Relaxed structures from a DFT study of the Ga vacancy at the Ga core of the 90° Shockley partial in GaSb (F-43m)

They can include metastable forms and reference structures, such as a clean host or a free molecule. Learned potentials proposed many of the starting structures, and made any amorphous part.

The defect in the dipole's cell (Ga287Sb288, charge +1), relaxed in r2SCAN:
575
Lattice="21.2393 -21.3152 0.0118 23.7565 21.3152 -0.032 0 0 17.3492" pbc="T T T"
Sb 16.976 -14.649 0.007
Sb 24.487 -14.637 0.004
Ga 19.485 -13.757 0.009
Sb 11.883 -11.113 0.017
Sb 19.445 -11.095 0.008
Sb 26.911 -11.047 0.002
Ga 21.952 -10.205 0.004
Sb 21.985 -7.544 0.005
Sb 29.426 -7.54 -0.004
Ga 16.988 -6.672 -0.002
Ga 31.922 -6.691 0.016
Ga 9.396 -6.551 0.015
Ga 24.488 -6.64 0.003
Sb 24.606 -3.981 0
Sb 31.974 -4.041 0.012
Sb 9.411 -3.846 0.011
Ga 19.649 -3.118 -0.007
Ga 27.117 -3.084 -0.007
Sb 19.96 -0.467 -0.007
Sb 22.819 3.11 -0.009
Sb 38.357 3.054 -0.002
Ga 17.859 3.968 -0.01
Ga 25.352 4.026 -0.009
Ga 40.856 4.008 -0.018
Sb 17.996 6.622 -0.003
Sb 33.089 6.598 0.017
Sb 25.488 6.685 -0.007
Ga 20.495 7.534 -0.009
Ga 35.624 7.507 -0.01
Ga 28.018 7.572 -0.005
Sb 13.113 10.182 -0.01
Sb 20.558 10.191 -0.004
Sb 28.083 10.243 -0.009
Ga 15.599 11.042 0.025
Ga 23.053 11.109 -0.014
Ga 30.608 11.14 0.003
Sb 23.051 13.772 -0.019
Sb 30.629 13.83 -0.014
Ga 18.063 14.569 -0.02
Ga 25.552 14.681 -0.025
Ga 20.428 18.177 -0.026
Ga 33.064 3.906 0.063
Sb 15.589 13.68 0.064
Ga 34.478 -3.258 0.184
Ga 8.276 0.696 0.16
Sb 34.999 -0.68 0.69
Sb 37.642 -0.661 1.909
Ga 11.795 0.703 2.014
Ga 13.199 -6.647 2.142
Sb 13.299 -3.976 2.115
Sb 16.188 -0.46 2.148
Sb 31.097 -0.492 2.117
Sb 23.696 -0.436 2.145
Ga 18.736 0.436 2.146
Ga 26.254 0.471 2.089
Ga 42.584 0.469 2.098
Sb 26.607 3.115 2.146
Ga 9.382 7.639 2.132
Sb 26.818 13.796 2.148
Ga 21.782 14.637 2.148
Sb 21.693 17.293 2.136
Ga 24.169 18.203 2.124
Sb 23.878 20.867 2.087
Sb 18.406 -18.201 2.164
Ga 20.896 -17.299 2.167
Sb 20.756 -14.646 2.17
Sb 28.148 -14.536 2.191
Ga 15.658 -13.814 2.177
Ga 23.242 -13.747 2.172
Sb 15.654 -11.128 2.174
Sb 23.199 -11.091 2.17
Sb 30.614 -11.057 2.158
Ga 33.121 -10.273 2.165
Ga 10.624 -10.188 2.189
Ga 18.176 -10.223 2.179
Ga 25.682 -10.181 2.175
Sb 33.119 -7.649 2.165
Sb 10.65 -7.49 2.186
Sb 18.217 -7.55 2.185
Sb 25.712 -7.531 2.17
Ga 20.741 -6.661 2.175
Ga 28.207 -6.654 2.163
Sb 20.86 -3.997 2.178
Sb 28.302 -4.001 2.161
Sb 5.525 -3.94 2.174
Ga 38.021 -3.275 2.16
Ga 15.87 -3.112 2.161
Ga 23.384 -3.086 2.163
Ga 30.801 -3.149 2.184
Ga 8.052 -3.01 2.198
Ga 5.142 0.496 2.238
Sb 4.574 3.124 2.189
Sb 19.071 3.082 2.157
Sb 11.7 3.305 2.154
Ga 36.936 3.846 2.16
Ga 21.586 3.997 2.152
Ga 29.186 3.972 2.154
Ga 14.232 4.058 2.158
Ga 6.963 4.162 2.203
Sb 29.28 6.647 2.155
Sb 36.883 6.554 2.151
Sb 14.302 6.695 2.165
Sb 21.728 6.652 2.158
Ga 16.801 7.529 2.169
Ga 31.829 7.5 2.198
Ga 24.235 7.567 2.157
Sb 16.838 10.169 2.184
Sb 24.302 10.228 2.157
Sb 31.865 10.197 2.171
Ga 19.319 11.075 2.163
Ga 26.813 11.129 2.155
Sb 19.303 13.726 2.161
Ga 29.334 14.703 2.153
Ga 35.596 -6.812 2.273
Sb 34.282 3.007 2.285
Sb 35.574 -4.182 2.371
Sb 7.8 -0.334 2.508
Ga 33.549 0.443 2.602
Sb 12.59 -0.472 4.198
Sb 41.28 -0.466 4.211
Ga 38.693 0.445 4.183
Ga 29.859 0.452 4.237
Sb 22.119 -18.205 4.348
Sb 16.973 -14.665 4.338
Sb 24.465 -14.642 4.349
Ga 19.482 -13.771 4.338
Sb 19.449 -11.109 4.34
Ga 14.402 -10.207 4.344
Ga 21.953 -10.211 4.339
Ga 29.374 -10.223 4.335
Sb 21.989 -7.551 4.337
Sb 29.38 -7.595 4.334
Sb 14.433 -7.521 4.342
Ga 31.885 -6.84 4.334
Ga 24.487 -6.64 4.336
Sb 31.89 -4.224 4.327
Sb 24.602 -3.986 4.329
Ga 4.158 -3.118 4.331
Ga 12.034 -3.101 4.283
Ga 19.621 -3.094 4.347
Ga 27.109 -3.094 4.325
Sb 3.793 -0.458 4.312
Sb 27.362 -0.441 4.299
Ga 1.276 0.463 4.299
Ga 22.454 0.46 4.326
Sb 15.388 3.102 4.318
Sb 22.812 3.106 4.32
Sb 38.328 3.085 4.309
Ga 17.889 3.984 4.333
Ga 25.351 4.008 4.313
Ga 40.854 3.991 4.296
Sb 18.005 6.635 4.34
Sb 25.485 6.671 4.319
Sb 10.611 6.827 4.308
Ga 20.499 7.532 4.328
Ga 35.624 7.486 4.331
Ga 13.112 7.598 4.34
Ga 28.016 7.559 4.318
Sb 13.118 10.223 4.338
Sb 20.553 10.183 4.328
Sb 28.077 10.231 4.32
Ga 23.043 11.095 4.326
Ga 30.604 11.13 4.331
Sb 23.026 13.752 4.32
Sb 30.619 13.818 4.323
Ga 18.068 14.595 4.338
Ga 25.52 14.646 4.313
Sb 25.421 17.302 4.301
Ga 20.439 18.196 4.298
Ga 24.581 -17.29 4.371
Ga 26.924 -13.715 4.377
Sb 11.883 -11.13 4.352
Sb 26.889 -11.078 4.352
Ga 16.967 -6.635 4.355
Ga 9.389 -6.545 4.361
Sb 39.242 -4.072 4.351
Sb 17.064 -3.959 4.378
Sb 9.393 -3.835 4.369
Sb 19.879 -0.439 4.372
Ga 15.109 0.45 4.378
Sb 30.415 3.067 4.351
Sb 8.143 3.279 4.385
Ga 10.566 4.227 4.376
Sb 33.081 6.586 4.4
Ga 15.619 11.033 4.363
Sb 15.615 13.66 4.401
Ga 34.302 -3.285 4.538
Ga 33.046 3.891 4.461
Ga 8.809 0.75 4.828
Sb 33.808 -0.692 5.06
Ga 11.031 0.692 5.941
Sb 31.152 -0.66 6.254
Sb 37.703 -0.506 6.422
Ga 42.516 0.448 6.401
Sb 11.784 3.192 6.444
Sb 23.824 20.863 6.436
Sb 18.36 -18.217 6.507
Ga 20.851 -17.313 6.517
Sb 20.734 -14.657 6.513
Sb 28.156 -14.583 6.547
Ga 15.708 -13.769 6.513
Ga 23.222 -13.758 6.52
Sb 15.681 -11.1 6.507
Sb 23.185 -11.103 6.512
Sb 30.614 -11.058 6.51
Ga 10.62 -10.199 6.519
Ga 18.198 -10.212 6.508
Ga 25.666 -10.188 6.517
Ga 33.115 -10.247 6.522
Sb 33.118 -7.62 6.527
Sb 10.635 -7.506 6.525
Sb 18.237 -7.548 6.506
Sb 25.694 -7.544 6.508
Ga 20.755 -6.655 6.504
Ga 28.19 -6.689 6.505
Ga 13.168 -6.599 6.515
Sb 5.435 -4.012 6.506
Sb 20.876 -3.996 6.501
Sb 28.257 -4.048 6.5
Sb 13.217 -3.908 6.528
Ga 30.751 -3.262 6.476
Ga 37.988 -3.172 6.503
Ga 7.925 -3.061 6.519
Ga 23.395 -3.085 6.497
Sb 23.681 -0.435 6.494
Ga 4.837 0.457 6.541
Ga 26.207 0.486 6.48
Sb 4.563 3.119 6.523
Sb 19.079 3.084 6.508
Sb 26.577 3.126 6.495
Ga 14.266 4.035 6.505
Ga 21.594 3.989 6.494
Ga 29.139 4.004 6.488
Ga 37.045 3.972 6.519
Sb 21.728 6.648 6.498
Sb 36.951 6.639 6.497
Sb 14.31 6.674 6.497
Sb 29.258 6.666 6.498
Ga 16.8 7.532 6.515
Ga 24.235 7.547 6.491
Ga 31.802 7.533 6.535
Ga 9.383 7.632 6.498
Sb 16.839 10.171 6.532
Sb 24.29 10.206 6.493
Sb 31.851 10.212 6.51
Ga 19.324 11.06 6.499
Ga 26.798 11.093 6.491
Sb 19.31 13.704 6.494
Sb 26.778 13.754 6.485
Ga 21.776 14.641 6.488
Ga 29.284 14.644 6.486
Sb 21.678 17.299 6.476
Ga 24.152 18.202 6.472
Ga 35.608 -6.799 6.576
Sb 35.587 -4.168 6.642
Ga 15.799 -3.029 6.552
Sb 7.306 -0.447 6.627
Ga 18.619 0.445 6.569
Sb 34.518 3.055 6.629
Ga 6.991 4.097 6.59
Sb 16.01 -0.363 6.732
Ga 35.264 0.486 6.933
Sb 10.942 -0.444 8.346
Ga 30.12 0.457 8.532
Ga 11.699 -3.026 8.581
Sb 41.433 -0.468 8.626
Sb 27.526 -0.44 8.577
Ga 38.938 0.426 8.552
Sb 30.452 3.097 8.629
Ga 10.607 4.104 8.613
Sb 10.61 6.732 8.641
Sb 25.418 17.306 8.647
Sb 22.111 -18.21 8.683
Ga 24.579 -17.299 8.702
Sb 16.976 -14.66 8.686
Sb 24.472 -14.643 8.684
Ga 19.483 -13.765 8.687
Ga 26.928 -13.691 8.7
Sb 11.881 -11.121 8.691
Sb 19.448 -11.103 8.679
Sb 26.907 -11.051 8.683
Ga 14.404 -10.216 8.676
Ga 21.951 -10.205 8.679
Ga 29.396 -10.175 8.677
Sb 14.448 -7.535 8.66
Sb 21.99 -7.545 8.674
Sb 29.426 -7.535 8.677
Ga 16.983 -6.66 8.672
Ga 31.926 -6.694 8.69
Ga 9.302 -6.644 8.684
Ga 24.489 -6.633 8.674
Sb 39.234 -4.101 8.651
Sb 9.211 -3.984 8.692
Sb 17.095 -3.995 8.668
Sb 24.611 -3.975 8.667
Sb 31.979 -4.042 8.686
Ga 4.15 -3.107 8.688
Ga 19.641 -3.11 8.671
Ga 27.121 -3.081 8.664
Sb 3.757 -0.455 8.746
Sb 19.94 -0.458 8.678
Ga 1.234 0.45 8.688
Ga 22.466 0.462 8.657
Sb 38.352 3.048 8.677
Sb 8.205 3.1 8.708
Sb 22.809 3.106 8.671
Sb 15.467 3.217 8.697
Ga 33.063 3.904 8.735
Ga 17.948 4.045 8.68
Ga 25.341 4.014 8.667
Ga 40.85 3.998 8.664
Sb 33.086 6.596 8.691
Sb 18.038 6.679 8.683
Sb 25.473 6.669 8.669
Ga 28.001 7.545 8.671
Ga 35.624 7.501 8.663
Ga 13.097 7.565 8.661
Ga 20.524 7.561 8.671
Sb 13.116 10.191 8.663
Sb 20.564 10.207 8.674
Sb 28.052 10.207 8.668
Ga 15.604 11.049 8.701
Ga 23.052 11.105 8.663
Ga 30.572 11.086 8.681
Sb 15.593 13.686 8.74
Sb 23.027 13.76 8.659
Sb 30.554 13.754 8.665
Ga 18.069 14.574 8.657
Ga 25.519 14.651 8.657
Ga 20.435 18.18 8.655
Ga 8.448 0.39 8.848
Ga 34.485 -3.259 8.859
Ga 14.832 0.663 9.02
Sb 35.009 -0.679 9.365
Ga 12.537 0.709 10.071
Sb 37.651 -0.663 10.589
Sb 13.218 -3.857 10.711
Sb 11.827 3.201 10.745
Sb 28.162 -14.603 10.839
Sb 15.656 -11.135 10.843
Sb 23.197 -11.091 10.845
Sb 30.617 -11.077 10.833
Ga 33.117 -10.276 10.84
Ga 18.179 -10.233 10.847
Ga 25.677 -10.17 10.846
Sb 33.119 -7.652 10.841
Sb 18.226 -7.563 10.843
Sb 10.642 -7.492 10.841
Sb 25.711 -7.522 10.842
Ga 20.747 -6.667 10.843
Ga 13.171 -6.558 10.784
Ga 28.206 -6.647 10.84
Sb 20.875 -4.005 10.838
Sb 28.302 -3.994 10.835
Ga 38.024 -3.277 10.84
Ga 15.838 -3.068 10.815
Ga 23.394 -3.086 10.833
Ga 7.932 -2.924 10.831
Sb 31.095 -0.491 10.785
Sb 23.719 -0.437 10.801
Ga 5.146 0.443 10.841
Ga 26.267 0.473 10.754
Ga 42.568 0.464 10.827
Sb 4.61 3.097 10.818
Sb 26.608 3.117 10.822
Ga 36.934 3.845 10.838
Ga 21.599 3.999 10.846
Ga 29.186 3.973 10.83
Ga 14.242 4.167 10.819
Sb 29.279 6.646 10.832
Sb 36.88 6.553 10.828
Sb 21.733 6.653 10.841
Ga 9.38 7.614 10.801
Ga 24.235 7.561 10.839
Sb 24.293 10.219 10.836
Sb 31.864 10.194 10.848
Ga 19.329 11.092 10.845
Ga 26.799 11.113 10.835
Sb 19.306 13.738 10.843
Sb 26.791 13.773 10.829
Ga 21.784 14.642 10.835
Ga 29.297 14.68 10.833
Sb 21.689 17.295 10.826
Ga 24.163 18.202 10.827
Sb 18.394 -18.207 10.855
Ga 20.879 -17.301 10.856
Sb 20.752 -14.648 10.852
Ga 15.656 -13.821 10.851
Ga 23.238 -13.747 10.85
Ga 10.625 -10.186 10.86
Sb 5.472 -3.977 10.853
Ga 30.803 -3.148 10.856
Sb 16.292 -0.439 10.919
Ga 18.806 0.443 10.882
Sb 19.094 3.094 10.855
Ga 7.046 4.077 10.895
Sb 14.328 6.77 10.851
Ga 31.829 7.499 10.875
Ga 16.825 7.568 10.851
Sb 16.851 10.198 10.865
Sb 23.85 20.864 10.856
Ga 35.596 -6.813 10.951
Sb 35.575 -4.183 11.05
Sb 34.279 3.008 10.961
Sb 7.694 -0.296 11.243
Ga 33.548 0.443 11.271
Sb 12.371 -0.344 12.652
Ga 12.007 -2.998 12.92
Sb 41.262 -0.47 12.92
Ga 38.68 0.446 12.873
Ga 29.861 0.453 12.91
Ga 10.462 4.056 12.886
Sb 10.6 6.7 12.942
Sb 22.143 -18.203 13.021
Ga 24.615 -17.304 12.985
Sb 16.971 -14.664 13.016
Sb 24.48 -14.65 13.011
Ga 19.481 -13.769 13.015
Ga 26.938 -13.714 13
Sb 11.881 -11.122 13.025
Sb 19.448 -11.109 13.014
Sb 26.891 -11.078 13.008
Ga 14.398 -10.194 12.997
Ga 21.953 -10.213 13.013
Ga 29.377 -10.225 13.001
Sb 21.99 -7.554 13.011
Sb 29.38 -7.596 13.006
Sb 14.429 -7.506 12.965
Ga 31.884 -6.84 13.009
Ga 16.975 -6.657 13.006
Ga 24.487 -6.64 13.01
Ga 9.399 -6.526 13.009
Sb 31.887 -4.224 13.002
Sb 39.238 -4.077 13.035
Sb 17.082 -3.992 12.99
Sb 24.605 -3.985 13.002
Sb 9.399 -3.833 12.952
Ga 4.197 -3.081 13.027
Ga 19.639 -3.111 13.004
Ga 27.11 -3.09 13
Sb 20.008 -0.464 13.036
Sb 3.915 -0.414 13.03
Sb 27.365 -0.437 12.972
Ga 14.952 0.436 13.035
Ga 1.359 0.473 13.036
Ga 22.542 0.46 13.005
Sb 8.136 2.9 12.969
Sb 15.354 3.092 12.967
Sb 22.832 3.111 13.007
Sb 30.417 3.068 13.027
Sb 38.324 3.087 12.991
Ga 17.859 3.976 13.013
Ga 25.364 4.016 12.997
Ga 40.849 3.993 12.981
Sb 18.001 6.631 13.018
Sb 25.495 6.678 13
Ga 20.497 7.533 13.008
Ga 35.623 7.493 13.007
Ga 13.069 7.581 13.01
Ga 28.022 7.566 12.998
Sb 13.099 10.209 13.019
Sb 20.557 10.186 13.007
Sb 28.084 10.239 12.997
Ga 15.603 11.021 13.042
Ga 23.048 11.103 13.007
Ga 30.608 11.142 13.006
Sb 23.039 13.762 13.003
Sb 30.634 13.83 12.988
Ga 18.062 14.589 13.021
Ga 25.535 14.665 12.999
Sb 25.455 17.324 12.994
Ga 20.435 18.194 12.988
Ga 33.045 3.894 13.137
Sb 33.081 6.59 13.077
Sb 15.608 13.651 13.081
Ga 34.299 -3.284 13.213
Sb 33.801 -0.691 13.733
Ga 10.99 0.62 14.792
Sb 31.147 -0.661 14.929
Ga 7.068 4.154 15.009
Sb 13.265 -3.934 15.112
Sb 37.679 -0.508 15.1
Sb 8.157 -0.23 15.075
Ga 42.536 0.457 15.092
Ga 5.271 0.566 15.113
Sb 11.645 3.195 15.081
Ga 14.176 3.988 15.131
Ga 9.404 7.616 15.113
Sb 23.861 20.871 15.131
Sb 18.378 -18.208 15.184
Ga 20.875 -17.306 15.182
Sb 20.742 -14.651 15.189
Sb 28.17 -14.545 15.179
Ga 15.704 -13.76 15.183
Ga 23.236 -13.763 15.18
Sb 15.676 -11.09 15.168
Sb 23.188 -11.105 15.185
Sb 30.627 -11.069 15.167
Ga 10.626 -10.179 15.196
Ga 18.197 -10.213 15.181
Ga 25.669 -10.193 15.179
Ga 33.116 -10.239 15.199
Sb 18.235 -7.551 15.173
Sb 33.116 -7.615 15.205
Sb 10.652 -7.48 15.183
Sb 25.693 -7.547 15.181
Ga 20.754 -6.663 15.178
Ga 28.188 -6.69 15.176
Ga 13.194 -6.614 15.151
Sb 20.879 -4.005 15.172
Sb 28.253 -4.048 15.176
Sb 5.591 -3.89 15.174
Ga 30.746 -3.262 15.15
Ga 37.979 -3.172 15.18
Ga 15.847 -3.106 15.171
Ga 23.401 -3.091 15.174
Ga 8.149 -2.943 15.163
Sb 16.181 -0.454 15.193
Sb 23.72 -0.442 15.185
Ga 18.742 0.439 15.182
Ga 26.234 0.488 15.166
Sb 19.076 3.085 15.175
Sb 26.591 3.13 15.174
Sb 4.637 3.171 15.152
Ga 21.596 4 15.173
Ga 29.149 4.01 15.167
Ga 37.041 3.977 15.197
Sb 14.272 6.64 15.163
Sb 36.949 6.644 15.172
Sb 21.738 6.658 15.174
Sb 29.267 6.674 15.175
Ga 16.77 7.507 15.184
Ga 31.808 7.544 15.213
Ga 24.249 7.569 15.169
Sb 16.826 10.152 15.207
Sb 24.315 10.233 15.17
Sb 31.861 10.226 15.183
Ga 19.314 11.05 15.175
Ga 26.83 11.14 15.167
Sb 19.31 13.698 15.172
Sb 26.843 13.814 15.16
Ga 21.778 14.643 15.166
Ga 29.365 14.739 15.156
Sb 21.693 17.302 15.158
Ga 24.171 18.21 15.153
Ga 35.604 -6.799 15.253
Sb 35.58 -4.169 15.319
Sb 34.515 3.058 15.305
Ga 35.247 0.488 15.61
Sb 12.26 -0.402 17.04
Ga 38.923 0.43 17.218
Ga 30.124 0.455 17.214
Sb 22.155 -18.203 17.343
Ga 24.625 -17.293 17.346
Ga 26.94 -13.687 17.349
Ga 14.409 -10.22 17.345
Ga 29.402 -10.182 17.334
Sb 14.452 -7.544 17.321
Sb 39.228 -4.105 17.323
Sb 17.105 -4.009 17.337
Ga 4.242 -3.066 17.335
Ga 12.011 -3.066 17.308
Sb 41.411 -0.473 17.285
Sb 4.033 -0.39 17.319
Sb 27.532 -0.444 17.267
Ga 1.393 0.471 17.312
Ga 14.919 0.458 17.329
Ga 22.483 0.463 17.333
Sb 15.333 3.097 17.322
Sb 30.456 3.096 17.306
Sb 8.094 3.306 17.338
Ga 10.57 4.141 17.279
Sb 10.593 6.763 17.309
Ga 13.094 7.553 17.332
Sb 25.484 17.346 17.314
